First-principles data

HSE06 predicts that a MoIr₈(100) slab [I4/mmm] (12.2 Å slab) has a density of electronic states g(E) within roughly 0.2 eV on either side of the Fermi level of 0.659 states/eV per atom.
PBEsol predicts that a VRh₂Ga(110) slab [P4/mmm] (5.9 Å slab) has a density of electronic states g(E) within roughly 0.2 eV on either side of the Fermi level of 0.866 states/eV per atom.
r2SCAN gives the (110) surface of W3Cr2 [P4/mmm] (4.3 Å film) a density of electronic states g(E) within roughly 0.2 eV on either side of the Fermi level of 1.048 states/eV per atom.
PBEsol gives a Ta(0001) slab [P6₃/mmc] (13.7 Å slab) a density of electronic states g(E) within roughly 0.2 eV on either side of the Fermi level of 1.036 states/eV per atom.
HISS predicts that the (100) surface of SrRuPF [P4/nmm] (8.0 Å film) has a density of electronic states g(E) within roughly 0.2 eV on either side of the Fermi level of 0.229 states/eV per atom.
r²SCAN+rVV10 gives a Co₃Zn(112̄0) slab [P6̄m2] (5.0 Å slab) a density of electronic states g(E) within roughly 0.2 eV on either side of the Fermi level of 0.679 states/eV per atom and a maximum local spin moment of 2.089 μB.
AM05 predicts that a (11-20) film of Mg4PtPdGe2 (about 9 Å thick, with Zn for the outermost Mg) has a density of electronic states g(E) within roughly 0.2 eV on either side of the Fermi level of 0.244 states/eV per atom.
PBEsol gives a Fe₂CoNi(110) slab [Pmmm] (4.0 Å slab) a density of electronic states g(E) within roughly 0.2 eV on either side of the Fermi level of 1.021 states/eV per atom, a spin polarization near EF of -60.53 % and a maximum local spin moment of 2.765 μB.
PBEsol gives the (010) surface of Hf5TaC6 [C2/m] (14.6 Å film) a density of electronic states g(E) within roughly 0.2 eV on either side of the Fermi level of 0.287 states/eV per atom.
HSE06 predicts that Rh₂PdZn₃ [P4/mmm] has a density of electronic states g(E) within roughly 0.2 eV on either side of the Fermi level of 0.286 states/eV per atom.
optB88-vdW gives the (100) surface of SrPd2InSi [P4/nmm] (6.5 Å film) a density of electronic states g(E) within roughly 0.2 eV on either side of the Fermi level of 0.513 states/eV per atom.
WC predicts that an Au₂Cu(100) slab [Pnma] (8.3 Å slab) has a density of electronic states g(E) within roughly 0.2 eV on either side of the Fermi level of 0.326 states/eV per atom.
r²SCAN+rVV10 gives Hf₂NiCu₃Ga₂ [P3m1] a density of electronic states g(E) within roughly 0.2 eV on either side of the Fermi level of 0.397 states/eV per atom.
HSE06 gives a Sc₄RhAu₂Ag(112̄0) slab [R3̄m] (11.8 Å slab) a density of electronic states g(E) within roughly 0.2 eV on either side of the Fermi level of 0.590 states/eV per atom.
r2SCAN predicts that the (001) surface of Fe8Sn [I4/mmm] (7.1 Å film) has a density of electronic states g(E) within roughly 0.2 eV on either side of the Fermi level of 0.835 states/eV per atom, a spin polarization near EF of -60.77 % and a maximum local spin moment of 3.050 μB.
HSE06 gives a Ta₅Pt(100) slab [Cmmm] (10.0 Å slab) a density of electronic states g(E) within roughly 0.2 eV on either side of the Fermi level of 0.676 states/eV per atom.
HSE03 predicts that the (11-20) surface of SrIrZn2 [R-3m] (8.6 Å film) has a density of electronic states g(E) within roughly 0.2 eV on either side of the Fermi level of 0.353 states/eV per atom.
vdW-DF3-opt2 predicts that the (11-20) surface of BaPtZnIn [R3m] (6.7 Å film) has a density of electronic states g(E) within roughly 0.2 eV on either side of the Fermi level of 0.492 states/eV per atom.
BEEF-vdW gives a ScZrCu₄Ga₂(112̄0) slab [P6̄m2] (6.2 Å slab) a density of electronic states g(E) within roughly 0.2 eV on either side of the Fermi level of 0.708 states/eV per atom.
LDA predicts that a HfTaSi(100) slab [P4/nmm] (7.6 Å slab) has a density of electronic states g(E) within roughly 0.2 eV on either side of the Fermi level of 1.032 states/eV per atom.
LDA predicts that Y2IrGe [P21/m] has a density of electronic states g(E) within roughly 0.2 eV on either side of the Fermi level of 0.759 states/eV per atom.
PBEsol predicts that Ba₃In₂As₄ [C2/m] has a density of electronic states g(E) within roughly 0.2 eV on either side of the Fermi level of 0.066 states/eV per atom, a polycrystalline shear modulus in the Voigt-Reuss-Hill approximation of 16.66 GPa, a Young's modulus E in the Hill approximation of 42.75 GPa, a Poisson's ratio (Hill) of 0.283, a longitudinal sound speed in the polycrystalline material of 3.099 km s⁻¹ and a S-wave velocity of the polycrystalline material of 1.706 km s⁻¹.
HSE06 predicts that an InBi(101) slab [P4/nmm] (3.5 Å slab) (remark: doubtful) has a density of electronic states g(E) within roughly 0.2 eV on either side of the Fermi level of 0.271 states/eV per atom.
r²SCAN+D3(BJ)-ATM predicts that the (10-10) surface of La3BiSe2 [P-3m1] (11.4 Å film) has a density of electronic states g(E) within roughly 0.2 eV on either side of the Fermi level of 0.581 states/eV per atom.